Simulation summary

formula & space group & theory & remark & magnetic moment per atom [μB per atom] \\
\hline
GdMoO$_4$ & C2/c & r2SCAN+U & - & 0.0 \\
CuNi$_6$O$_8$ & Fm-3m & DFT (r2SCAN) & the magnetic order is undecided & 0.1 \\